Q: What does RPBE//rev-vdW-DF2 give for CH₃CHC(O)CHCCHC* → CH₂CHC(O)CHCCHC* + H* on Ru(0001) (remark: not checked against measurements)?
A: The energy of reaction with all species adsorbed separately is -0.35 eV.

Task: estimate the optB88-vdW//rev-vdW-DF2 result for the reaction MoHOCl2* + H* → MoOCl2* + H2* on Mo(110) (remark: this method puts whole depositions too far uphill; a pose with a barely broken bond is lower).
Answer: energy of reaction with all species adsorbed separately 0.83 eV

Q: What does optB88-vdW//rev-vdW-DF2 give for cyclo[CH₂CH₂CH₂CHCH](ads) → cyclo[CH₂CH₂CHCHCH](ads) + H(ads) over Al-terminated RuAl (100) (remark: not checked against measurements)?
A: The energy of reaction with all species adsorbed separately is 0.22 eV.

Q: What does HSE06-D3(BJ)//r2SCAN+rVV10 with a CCSD(T) cluster correction give for the etch step (*Ge)2(*GeH)SiH + H(g) → (*Ge)(*GeH)SiH2 + *Ge• (H• breaking the Si-Ge back bond, from the Si side; Ge in place of three of the site's Si neighbours) on Si(100)-(2×1), with one H on each dimer atom (1.18 nm² cell) (remark: not checked against measurements)?
A: The energy of reaction, separated reactants to product is -1.06 eV.

Q: What does rev-vdW-DF2//r2SCAN+rVV10 give for the reaction O-H* + Ru(EtCp)(NC4H4) → O-Ru(EtCp)* + pyrrole (Ru(EtCp)(NC4H4) = (ethylcyclopentadienyl)(pyrrolyl)ruthenium) on amorphous SiO2 with 4.1 OH per nm² (1.45 nm² cell) (remark: not checked against measurements; one patch of a glass that a learned potential made; the slab has a lower form)?
A: The ΔE, separated reactants → adsorbed products is -0.68 eV, the energy of the separated products relative to the separated reactants is 0.71 eV, the overall reaction energy, separated reactants to separated products (annealed surface) is 0.53 eV and the E_des of the gaseous product is 1.38 eV.

Task: estimate the optB88-vdW//rev-vdW-DF2 result for the reaction Rh(cod)* → Rh(cyclo[CCH2CH2CHCHCH2CH2CH])* + H* on Rh(211) (cod: 1,5-cyclooctadiene) (remark: this method puts whole depositions too far uphill).
Answer: energy of reaction with all species adsorbed separately -0.15 eV

Q: What does optB88-vdW//rev-vdW-DF2 give for the fragmentation of surface-bound Mo(NH₃)F₃ into surface-bound MoF₃ and NH₃ on the (001) face of beta-Mo₂N terminated by molybdenum and nitrogen (remark: this method puts whole depositions too far uphill; the program warned about an electronic state)?
A: The energy of reaction with all species adsorbed separately is -0.04 eV.

Q: What does r2SCAN+rVV10//rev-vdW-DF2 give for the adsorbate reaction HCl* + O* ⟶ OH* + Cl* on the (111) surface of iridium (remark: not checked against measurements)?
A: The energy of reaction with all species adsorbed separately is -1.06 eV.

Q: What does optB88-vdW//rev-vdW-DF2 give for the splitting of adsorbed CH₂NH₂ into adsorbed CH₂NH and one hydrogen adatom on the silicon-terminated (210) face of TiSi (axis lengths b < c < a) (remark: not checked against measurements)?
A: The energy of reaction with all species adsorbed separately is 0.02 eV.

Q: What does HSE06-D3(BJ)//r2SCAN+rVV10 give for the reaction Cl* + H* → HCl(g) (recombinative desorption) at two neighbouring rebonded atoms at a step's foot (Si-Cl and Ge-H) on otherwise Cl-terminated Si(001)-(2×1) with rebonded SB steps (slab model with a 4.73 nm² lateral cell) (remark: not checked against measurements)?
A: The reaction energy ΔEr to the isolated products is 2.82 eV, the reaction energy to the adsorbed products, before desorption is 2.30 eV and the desorption energy of the gas-phase product is 0.53 eV.

Task: estimate the rev-vdW-DF2 result for SiClF₂* -> SiF₂* + Cl* on δ-Ni₂Si(100) with Ni termination, in the b < a < c setting (remark: not checked against measurements).
Answer: energy of reaction with all species adsorbed separately 0.10 eV

Q: What does r2SCAN+rVV10//rev-vdW-DF2 give for loss of one F atom from adsorbed SiF₃CH₃ to the surface, forming SiF₂CH₃* and F*, on Si-terminated WSi₂(112) in the tetragonal phase (remark: not checked against measurements)?
A: The energy of reaction with all species adsorbed separately is -0.93 eV.

Q: What does r2SCAN+rVV10//rev-vdW-DF2 give for the dissociation step Al(L)I* → Al(L)* + I* (L = N,N'-dimethylacetamidinate) on the Al/Rh-terminated RhAl(110) slab (Me-amd: N,N'-dimethylacetamidinate) (remark: this method puts whole depositions too far uphill; a pose with a barely broken bond is lower)?
A: The energy of reaction with all species adsorbed separately is -0.44 eV.

Task: estimate the optB88-vdW//r2SCAN+rVV10 result for the reaction MoO2Cl2 → MoO2Cl* + Cl* at a full inhibitor layer of 3-hexyne (bound by hexyne → C6H9* + ½ H2; 3.0 per nm²) on clean (111) facet of Pt (1.67 nm² of surface per supercell) (remark: not checked against measurements).
Answer: ΔE, separated reactants → adsorbed products 1.16 eV

Task: estimate the optB88-vdW//rev-vdW-DF2 result for the reaction MoOCl* → MoO* + Cl* on Si-terminated Mo3Si(110) (remark: this method puts whole depositions too far uphill).
Answer: energy of reaction with all species adsorbed separately 0.62 eV

Q: What does rev-vdW-DF2 give for the reaction Al(C2H5)2(acac)* → Al(C2H5)2* + acac* on Al/Ni-terminated NiAl(110) (acac: acetylacetonate) (remark: this method puts whole depositions too far uphill)?
A: The energy of reaction with all species adsorbed separately is 0.45 eV.

Task: estimate the rev-vdW-DF2 result for the reaction SiBr2Cl2* → SiBrCl2* + Br* on Si-terminated hexagonal MoSi2(10-11) (remark: not checked against measurements; the surface itself rearranges).
Answer: energy of reaction with all species adsorbed separately -0.97 eV

Task: estimate the RPBE//rev-vdW-DF2 result for SiF₃* → SiF₂* + F* on W(110) (remark: not checked against measurements).
Answer: energy of reaction with all species adsorbed separately 0.30 eV

Q: What does RPBE//rev-vdW-DF2 give for the reaction Ti(N(CH3)2)2* → Ti(N(CH3)2)* + N(CH3)2* on Al-terminated γ-TiAl(110) (remark: this method puts whole depositions too far uphill; may include the slab's own magnetism)?
A: The energy of reaction with all species adsorbed separately is 0.71 eV.

Task: estimate the HSE06-D3(BJ)//r2SCAN+rVV10 result for the reaction H* + H* → H2(g) (recombinative desorption; both atoms leave one Ge atom) with both atoms from the first of two neighbouring top atoms that aren't dimerised (GeH-H and GeH-H) on hydrogen-terminated Ge(001)-2×1 surface, in-plane strain +1.5% (positive = tensile) (slab model with a 2.64 nm² lateral cell) (remark: not checked against measurements).
Answer: reaction energy ΔEr to the isolated products 0.96 eV and reaction energy to the adsorbed products, before desorption 0.98 eV

Task: estimate the rev-vdW-DF2//r2SCAN+rVV10 result for the reaction N-H* + Hf(NMe2)4 → N-Hf(NMe2)3* + HNMe2 (Hf(NMe2)4 = tetrakis(dimethylamido)hafnium) at a full inhibitor layer of (dimethylamino)trimethylsilane (bound by SiMe3(NMe2) + H* → SiC3H9* + C2H7N; 2.0 per nm²), less one molecule per cell, on beta-Si₃N₄ (0001) with 6.0 OH and 6.0 NH groups per nm² (1.50 nm² of surface per supercell) (remark: not checked against measurements; other bonds change too; the slab has a lower form).
Answer: energy of the separated products relative to the separated reactants -0.26 eV

Task: estimate the ωB97M-V//r2SCAN+rVV10 result for the reaction Ru(CO)3(tmm·H)* + H2 → Ru(CO)2(tmm·H)(H2)* + CO on a-Ta₂O₅ (4.7 OH/nm²) after the reaction O-H* + Ru(tmm)(CO)₃ → O-Ru(CO)₃(tmm·H)* (1.27 nm² of surface per supercell) (remark: not checked against measurements; one patch of a glass that a learned potential made; the slab has a lower form).
Answer: ΔE, separated reactants → adsorbed products 0.59 eV, energy of the separated products relative to the separated reactants 0.86 eV and E_des of the gaseous product 0.27 eV